Al (space group Fm-3m), close-packed B-type step (triangular microfacet) on the (111) surface, unreconstructed, one layer high, from the vicinal (221) surface with terraces 8.2 Å wide
functional: RPBE on rescaled PBEsol geometries
remark: the same calculation in r2SCAN+rVV10 missed its lab check
E_step per period along the step: 225 meV
ledge energy per unit length: 78.3 meV/Å